{"compound": "bare TiO2 anatase (101) surface", "system": "surface Ti atom (bonded to 5 O and H; 0.8 Å below the adsorbate-free surface's top heavy atom) beside intact adsorbed SiHMe3, surface concentration Γ = 0.86 nm⁻²", "method": "HSE06 ΔSCF on r2SCAN+rVV10 geometries", "remark": "its lab check passed, but had no case like this; less sure for a transition metal in a compound", "core-level Ti 2p3/2 binding-energy shift (relative to the substrate's own line) [eV]": -0.17}